Compound; Space group; Case; Functional; Result
(110) zircon-type scandium phosphate surface; -; 9.3 Å film; SevenNet-l3i5 (machine-learned potential); surface energy per unit area 0.77 J m⁻²
CrGe₂Se₂S; Immm; -; r2SCAN meta-GGA; "mass per unit volume 5.299 g/cm^3; mean NN distance 2.644 Å; unit cell dimension a 3.832 Å; unit-cell parameter b 5.485 Å; length of lattice vector c 11.55 Å; mean nearest-neighbour (NN) distance of selenium for a coordination number of 6 2.748 Å"
WMoTe₄; -; ultrathin sheet; DFT (PBE); DOS near E_F (about ±0.4 eV) 0.255 states/eV per atom
(11-20) InGa₄Sb₅ surface; R3m; 4.5 Å film; PET-OMAD-S+D3(BJ) (machine-learned potential); surface energy per unit area 0.66 J m⁻²